According to B3LYP, the neutral V(Sn) defect (site 1 of 2) in TiSn3O8 (Cmmm) (24 atoms/cell) has a calculated ε(lowest unoccupied) − ε(highest occupied) of 1.636 eV. At the optB88-vdW level, ordered Ta0.5Nb0.5P (Imm2) shows a calculated ε(lowest unoccupied) − ε(highest occupied) of 0.000 eV.